When the (10-10) surface of Y2Pt3Cu [P63/mmc] (4.7 Å film) is calculated with r²SCAN, the mean NN distance is 2.715 angstrom, the film thickness measured between the outermost atomic centers is 3.617 angstrom and the separation of the closest pair of atoms is 2.552 angstrom.
When a (101) film of La3Ta2N6 (about 12 Å thick, with V for the outermost Ta) is calculated with GGA-PBEsol, the mean NN distance is 2.093 angstrom, the vertical distance between the top and bottom atoms is 10.93 angstrom and the separation between a replacement atom and the closest atom in the rest of the thin film is 1.741 angstrom.
When the (100) surface of orthorhombic InAlPAs [Pmn21, no. 31] (4.1-Å-thick slab) is calculated with r²SCAN, the mean NN distance is 2.377 angstrom, the film thickness measured between the outermost atomic centers is 2.545 angstrom and the separation of the closest pair of atoms is 2.319 angstrom.
We ran r²SCAN on the (010) surface of AgAl3 [Pmmn] (6.0 Å film) and found that its mean NN distance is 2.741 angstrom, its film thickness measured between the outermost atomic centers is 4.060 angstrom and its separation of the closest pair of atoms is 2.691 angstrom.